MnNiS4 (C2/m) by r2SCAN+rVV10 → near-Fermi-level density of states (DOS, window half-width ≈ 0.2 eV) 0.259 states/eV per atom, spin polarization ratio near the Fermi energy -39.23 %, maximum atom-resolved spin moment 3.001 μ_B